elementary step IrCl(CO)3* → Ir(CO)3* + Cl* on C2H5-covered Ir(111) with 3.9 preadsorbed C2H5 per nm², 1.03 nm² surface supercell; optB88-vdW//rev-vdW-DF2 (remark: the same calculation in rev-vdW-DF2 missed its lab check on clean surfaces' barriers; the saddle has no imaginary mode on a rigid slab); transition-state energy referenced to the vapour-phase reactant -2.22 eV; change in transition-state energy from the clean surface, with both energies relative to the gas 0.87 eV
reaction Ru(dmpd)2* → Ru(CH3C(CH2)CHC(CH2)CH2)(dmpd)* + H* on Ru(10-15) precovered with 11.8 H per nm², 1.69 nm² cell, dmpd: 2,4-dimethylpentadienyl; r2SCAN+rVV10//rev-vdW-DF2 (remark: the same calculation in rev-vdW-DF2 missed its lab check on clean surfaces' barriers); transition-state energy referenced to the vapour-phase reactant -2.16 eV